DFT results

* a-SiAlO$_x$N$_y$ (Si:Al = 51:49, O:N = 88:12): r²SCAN+rVV10 (remark: a learned potential made the glass) high-frequency dielectric constant 2.63, static dielectric constant ε$_0$ 6.23